Calculated properties

Calculations on Ni2Li6KN3 [P-3m1] with r²SCAN yield a net moment of 0.00 μB/atom.
Calculations on NbMg2N3 [C2/c] with r²SCAN yield a net moment of 0.00 μB/atom.